Calculated properties

ZnInGaO4 [R3m], N_O, ordered cell, site: O, coordination: 3 Ga + 1 Zn, defect charge: 0, unpaired electrons: 1, directional avg.
functional: PBEsol (partly with r2SCAN force constants) + T-matrix and Boltzmann transport
remark: the same calculation in r2SCAN missed its lab check; leaves out scattering by the defect's spin or reorientation; the real, disordered material conducts heat much less well
critical defect concentration for a 10% drop in κL at 300 K: 3.5e+20 per cm³

alpha-Al2O3 [R-3c], P_Al, off-site P, q = -2, direction-averaged, carrier scattering not included
functional: HSE06 (partly with r2SCAN force constants) + T-matrix and Boltzmann transport
remark: the same calculation in r2SCAN missed its lab check on dopants that give free carriers; the defect's scattering is probably a little low
critical defect concentration for a 10% drop in κL at 300 K: 1.7e+19 per cm³
critical defect concentration for a 50% drop in κL at 300 K: 2.7e+20 per cm³

wurtzite GaN [P63mc], Ti on Ga's site, charge +1, no free-carrier scattering, averaged over directions
functional: PBEsol (partly with r2SCAN force constants) + T-matrix and Boltzmann transport
remark: the same calculation in r2SCAN missed its lab check on dopants that give free carriers; the defect's scattering is probably a little low; from a small supercell, whose images affect the defect strongly
critical defect concentration for a 10% drop in κL at 300 K: 2.7e+19 per cm³
critical defect concentration for a 50% drop in κL at 300 K: 4.4e+20 per cm³

4H-SiC, Pt_C, 4H, C(k) site, q = +2, free-carrier scattering neglected, directionally averaged
functional: PBEsol (partly with r2SCAN force constants) + T-matrix and Boltzmann transport
remark: the same calculation in r2SCAN missed its lab check on dopants that give free carriers; the defect's scattering is probably a little low; from a small supercell, whose images affect the defect strongly
critical defect concentration for a 10% drop in κL at 300 K: 1.4e+18 per cm³
critical defect concentration for a 50% drop in κL at 300 K: 2.5e+19 per cm³

zinc-blende GaAs [F-43m], Ru on Ga's site, charge +1, no free-carrier scattering
functional: PBEsol (partly with r2SCAN force constants) + T-matrix and Boltzmann transport
remark: the same calculation in r2SCAN missed its lab check on dopants that give free carriers; the defect's scattering is probably a little low; from a small supercell, whose images affect the defect strongly
critical defect concentration for a 10% drop in κL at 300 K: 4.6e+19 per cm³
critical defect concentration for a 50% drop in κL at 300 K: 7.5e+20 per cm³

BN [F-43m], Mo on B's site, charge +1, 2 unpaired electrons, no free-carrier scattering
functional: PBEsol (partly with r2SCAN force constants) + T-matrix and Boltzmann transport
remark: the same calculation in r2SCAN missed its lab check on dopants that give free carriers; the defect's scattering is probably a little low; leaves out scattering by the defect's spin or reorientation; from a small supercell, whose images affect the defect strongly
critical defect concentration for a 10% drop in κL at 300 K: 3.4e+18 per cm³
critical defect concentration for a 50% drop in κL at 300 K: 5.3e+19 per cm³

tetragonal rutile SnO2, Sb_Sn, q = +1, w/o free-carrier scattering, directional avg.
functional: HSE06 (partly with r2SCAN force constants) + T-matrix and Boltzmann transport
remark: the same calculation in r2SCAN missed its lab check on dopants that give free carriers; the defect's scattering is probably a little low
critical defect concentration for a 10% drop in κL at 300 K: 2.7e+20 per cm³

rock-salt MgO, Sb_Mg, defect charge +1, carrier-phonon scattering not included
functional: PBEsol (partly with r2SCAN force constants) + T-matrix and Boltzmann transport
remark: the same calculation in r2SCAN missed its lab check on dopants that give free carriers; the defect's scattering is probably a little low
critical defect concentration for a 10% drop in κL at 300 K: 1.6e+19 per cm³
critical defect concentration for a 50% drop in κL at 300 K: 2.4e+20 per cm³

zinc-blende GaP [F-43m], Ge_Ga, defect charge +1, carrier-phonon scattering not included
functional: PBEsol (partly with r2SCAN force constants) + T-matrix and Boltzmann transport
remark: the same calculation in r2SCAN missed its lab check on dopants that give free carriers; the defect's scattering is probably a little low
critical defect concentration for a 10% drop in κL at 300 K: 1.2e+20 per cm³

diamond-cubic Ge [Fd-3m], Zn_i, charge state q = 0
functional: r2SCAN + T-matrix and Boltzmann transport
remark: this method missed its lab check; sensitive to a small gap between the defect's levels
critical defect concentration for a 10% drop in κL at 300 K: 8.4e+18 per cm³
critical defect concentration for a 50% drop in κL at 300 K: 1.8e+20 per cm³

cubic AlAs, Si_As, defect charge -1, carrier-phonon scattering not included
functional: r2SCAN + T-matrix and Boltzmann transport
remark: this method missed its lab check on dopants that give free carriers; the defect's scattering is probably a little low
critical defect concentration for a 10% drop in κL at 300 K: 1.4e+19 per cm³
critical defect concentration for a 50% drop in κL at 300 K: 2.2e+20 per cm³

baddeleyite-type HfO2, In_Hf, q = -1, w/o free-carrier scattering, directional avg.
functional: HSE06 (partly with r2SCAN force constants) + T-matrix and Boltzmann transport
remark: the same calculation in r2SCAN missed its lab check on dopants that give free carriers; the defect's scattering is probably a little low; the host's anharmonic force constants fit less well than usual
critical defect concentration for a 10% drop in κL at 300 K: 2.3e+20 per cm³

zinc-blende AlP, As_Al, defect charge +2, carrier-phonon scattering not included
functional: PBEsol (partly with r2SCAN force constants) + T-matrix and Boltzmann transport
remark: the same calculation in r2SCAN missed its lab check on dopants that give free carriers; the defect's scattering is probably a little low
critical defect concentration for a 10% drop in κL at 300 K: 1.3e+19 per cm³
critical defect concentration for a 50% drop in κL at 300 K: 1.8e+20 per cm³

cubic diamond (C), Ru_C, charge state q = 0
functional: HSE06 (partly with r2SCAN force constants) + T-matrix and Boltzmann transport
remark: the same calculation in r2SCAN missed its lab check; from a small supercell, whose images affect the defect strongly
critical defect concentration for a 10% drop in κL at 300 K: 1.3e+18 per cm³
critical defect concentration for a 50% drop in κL at 300 K: 2.1e+19 per cm³

bixbyite In2O3, Mo_In, +3 charge state on the C2 indium site, excluding phonon scattering by free carriers
functional: PBEsol (partly with r2SCAN force constants) + T-matrix and Boltzmann transport
remark: the same calculation in r2SCAN missed its lab check on dopants that give free carriers; the defect's scattering is probably a little low
critical defect concentration for a 10% drop in κL at 300 K: 3.9e+19 per cm³
critical defect concentration for a 50% drop in κL at 300 K: 7.7e+20 per cm³

zinc-blende InP, Cu_In, defect charge -2, carrier-phonon scattering not included
functional: PBEsol (partly with r2SCAN force constants) + T-matrix and Boltzmann transport
remark: the same calculation in r2SCAN missed its lab check on dopants that give free carriers; the defect's scattering is probably a little low; the change in the bonds probably reaches beyond the atoms calculated
critical defect concentration for a 10% drop in κL at 300 K: 1.2e+19 per cm³
critical defect concentration for a 50% drop in κL at 300 K: 2e+20 per cm³